First-principles data

MACE-MPA-0 (machine-learned potential) run on orthorhombic MgGeAsP in I2_12_12_1, no. 24, 1 + 1 superlattice finished: elastic Debye temperature = 288.5 K
SevenNet-0 (machine-learned potential) run on monoclinic ordered Hf0.5Ti0.5Ta0.5Nb0.5N2 in P2/m, no. 10, 1 + 1 superlattice finished: elastic Debye temperature = 425.2 K
LAK run on tetragonal ordered Al0.5Ga0.5P in P-4m2, no. 115, 1 + 1 superlattice finished: elastic Debye temperature = 519.7 K
MACE-MPA-0 (machine-learned potential) run on hexagonal In2MnAlO6 in P-6m2, no. 187, 1 + 1 superlattice finished: elastic Debye temperature = 501.9 K